[r2SCAN+U] Co2AsO6 in C2/m, element: Li: avg. E_bind of interstitial Li = 4.76 eV atom⁻¹, V_avg for Li intercalation = 4.76 V, relative volume change on filling with lithium = 4.6 %, lithium atoms accommodated per host formula unit = 1, energy above competing phases after full Li insertion = 33 meV atom⁻¹
[DFT (r2SCAN)] zircon-type DyVO4 (remark: 4f levels left out): avg. E_bind of interstitial Li = 1.31 eV atom⁻¹, relative volume change on filling with lithium = 5.0 %, V_avg for Li intercalation = 1.31 V, lithium atoms accommodated per host formula unit = 1, energy above competing phases after full Li insertion = 71 meV atom⁻¹
[r2SCAN+U] FeScNbO6 in P1, element: Li: mean binding energy of Li in the voids = 4.56 eV per atom, mean voltage on filling with Li = 4.56 V, swelling on filling with Li = -1.1 %, energy above rivals once filled with Li = 38 meV per atom, mean voltage of filling it with Li = 4.56 V
[r2SCAN+U] CuCr2O7 in P1, element: Li: avg. E_bind of interstitial Li = 3.83 eV atom⁻¹, V_avg for Li intercalation = 3.83 V, relative volume change on filling with lithium = -0.4 %, lithium atoms accommodated per host formula unit = 1, energy above competing phases after full Li insertion = 48 meV atom⁻¹
[DFT (r2SCAN)] GdMoO4Cl in C2/m: avg. E_bind of interstitial Li = 1.59 eV atom⁻¹, relative volume change on filling with lithium = -3.4 %, V_avg for Li intercalation = 1.59 V, lithium atoms accommodated per host formula unit = 1, energy above competing phases after full Li insertion = 109 meV atom⁻¹